Calculated properties

At the r²SCAN level, Y5Mg24 [I-43m] shows a G-modulus of 22 GPa and a Young modulus of 57 GPa. According to r²SCAN, ScCoPO [P4/nmm, tetragonal] has a G-modulus of 52 GPa and a Young modulus of 137 GPa.